DFT results

mBEEF run on Ru10SiGe (C2/m) (remark: doubtful: it includes the strain energy of another functional's geometry) finished: mixing enthalpy with respect to Cmmm Ru5Ge and Cmmm Ru5Si = 1.820 meV atom⁻¹